Calculations on an In atom (with a share of the trapped electrons; neighbours O at 2.18, 2.24, 2.40, 2.44 and 2.44 Å; nearest metal Ga at 2.64 Å; 4.46 Å from the defect) at interstitial H (charge -1; as a hydroxyl; nearest metals Ga at 2.4 Å, Zn at 2.6 Å, Ga at 2.6 Å, In at 2.7 Å and In at 2.9 Å) in non-crystalline InGaZnO$_{4}$ formed by cooling at 3 kelvin per picosecond with r2SCAN (remark: not checked against measurements; a learned potential made the glass; metals trap two of the electrons, and in HSE06 such forms are almost never as stable as charge +1; includes a lasting rearrangement of the glass; without the cell's charged background, about 0.2 eV higher per unit of positive charge; with the core hole its sign may differ) yield an In 1s BE shift (initial state only) vs. mean In BE of the defect-free film of 0.45 eV and a change in the atom's initial-state In 1s binding energy on introducing the defect of 0.31 eV.